We ran r2SCAN-D4//ωB97X-D3(BJ) on the product complex for the gas-phase protonolysis reaction InCl3 + HI → InCl2I + HCl (in the singlet electronic state) (remark: not checked against measurements) and found that its H(298 K) − ΣH(free reactants, 298 K) is -61.2 kJ/mol.
We ran optB88-vdW//rev-vdW-DF2 on AlClI2 adsorbed on Al/Rh-terminated RhAl(110) (remark: the same calculation in rev-vdW-DF2 missed its lab check; a pose with a barely broken bond is lower; some starts fell apart, so it may be short-lived) and found that its ΔE_ads (negative for stable adsorption) is -2.53 eV and its formation energy w.r.t. Al(s) + HCl(g) + HI(g) + H2(g) is -5.58 eV.
We ran PBEsol ΔSCF on r2SCAN+rVV10 geometries on a Si atom (in SiH3; bonded to 3 H, and to O of the surface) of reacted trisilylamine (split into SiH3 (on O) and H6NSi2 (on Zr)) on bare, unpassivated (-111) surface of the monoclinic polymorph of ZrO2 (at a coverage of 0.75/nm²) (remark: its lab check passed, but had no case like this; other products may be lower) and found that its Si 2p3/2 BE (vs. E_vac of the adsorbate-free surface, one-point calibration to experiment) is 106.34 eV.
We ran r2SCAN + one-dimensional multiphonon theory with HSE06 coupling on a N monovacancy (V_N) in sinoite (Si2N2O) (net magnetization 0 μB (q = +1), 1 μB (q = 0)) (remark: the same atoms are lower as another defect; depends on where the coupling is taken; such values missed their lab check badly, and real capture can be far faster) and found that its direct multiphonon-emission cross section for valence-band hole capture at room temperature, q = 0 is 2.1e-18 cm².
When ScAl [Pm-3m, no. 221] is calculated with RPBE (remark: not checked against measurements), the energy of formation of a Schottky defect per formula unit in the dilute limit is 1.42 eV, the formation energy of a well-separated antisite pair is 1.73 eV, the E_f(V_Sc + Sc_i) at infinite separation is 4.59 eV and the E_f(V_Al + Al_i) at infinite separation is 3.72 eV.
When a surface O atom (bonded to Si, and to Hf of the adsorbate; 0.3 Å below the adsorbate-free surface's top heavy atom) beside reacted Hf(OiPr)4 (turned into C12H29HfO4 (with H from the slab, on O)) on α-cristobalite SiO2(101) with 4.9 single silanols per nm² (coverage 0.61 per nm²) is calculated with r2SCAN ΔSCF on r2SCAN+rVV10 geometries (remark: its lab check passed, but had no case like this; other products may be lower), the O 1s BE (vs. E_vac of the adsorbate-free surface, one-point calibration to experiment) is 535.96 eV, the O 1s core-level shift with respect to the substrate line is -2.01 eV, the ΔBE_initial(O 1s) vs. substrate peak is -1.38 eV and the O 1s core-level shift from the substrate line (final-state part only) is -0.63 eV.
We ran LAK on r2SCAN geometries on an O atom (neighbours Ga at 1.88 Å (which has 4 O), Zn at 1.96 Å (4 O), In at 2.11 Å (5 O), In at 2.19 Å (5 O); 3.05 Å from the defect) at an O vacancy holding one H (charge +1; as H on metal; the missing O was bonded to 1 In, 1 Ga and 1 Zn; nearest metals Zn at 1.9 Å, Ga at 2.0 Å, In at 2.2 Å, Ga at 2.6 Å and Ga at 2.9 Å) in InGaZnO4 in the amorphous phase (remark: such values missed their lab check; a learned potential made the glass) and found that its nuclear quadrupole coupling constant C_Q of ¹⁷O is -1.95 MHz and its η (EFG) is 0.43.
When the reaction AsH2C(CH3)3(g) → AsHC(CH3)3* + H* (dissociative adsorption) at the two atoms of one dimer (bare Ge and bare Ge) on 2×1 reconstruction of the clean Si(001) surface (2.36 nm² surface cell) is calculated with r2SCAN+rVV10, the change in activation energy on including ZPE, with the adsorbed state as the initial state is -0.08 eV, the change in the transition-state energy on including ZPE, versus separated reactants is -0.06 eV, the ZPE contribution to the adsorption energy of the precursor state before reaction is 0.02 eV and the zero-point energy correction to the reaction energy from the separated reactants to the product is 0.01 eV.
When the gas-phase dissociative ionization e⁻ + Ru(O2CH)2 → Ru(O2CH) + O2CH⁺ (rearranged) + 2 e⁻ is calculated with CCSD(T)//ωB97X-D3(BJ) (remark: not checked against measurements), the reaction threshold energy from thermochemistry at 0 K is 12.14 eV.
We ran LDA on r2SCAN+rVV10 geometries on the 6-cation-layer rutile (P42/mnm) SnO2(100) slab in vacuum ((2×1) surface cell of 30 Å², 2 HF adsorbed per side) (remark: not checked against measurements; sensitive to the arrangement of H) and found that its absolute vacuum-level difference between the two surfaces is 0.00 eV.
We ran r2SCAN with a full core hole on an O atom (neighbours Zn at 1.90 Å (which has 4 O), Zn at 1.91 Å (4 O), Zn at 1.98 Å (4 O)) in amorphous oxide with a metal composition of In:Ga:Zn = 5:1:6 (quenched sample no. 3, free of defects, convolved with a 1 eV broadening function, energies calibrated on the observed peak of ZnO) (remark: not checked against measurements; a learned potential made the glass) and found that its O K-edge absorption intensity at the top of peak 1 of 2 (as a cross section) is 1.06 Mb and its σ_abs at O K-edge peak 2 of 2 is 0.50 Mb.
When C (interstitial) at a grain boundary in NiAl (CsCl prototype, asymmetric Σ75, (3 -4 0)/(2 -11 10), 52.2°) (position 1 in the MLIP stability order of 108 sites (most stable = 1), coverage of 0.81 solute atoms per nm²) is calculated with r2SCAN + Landauer transport (remark: this method missed its lab check on pure metals' clean boundaries; may depend on the cell's size; may not be converged), the RA_doped − RA_clean is 0.052 fΩ m², the resistance–area product (RA) is 0.775 fΩ m², the mean electron reflectivity seen from the (3 -4 0) grain is 44.1 %, the mean electron reflectivity seen from the (2 -11 10) grain is 44.6 % and the Landauer G/A is 0.5730 ×10¹⁵ S/m².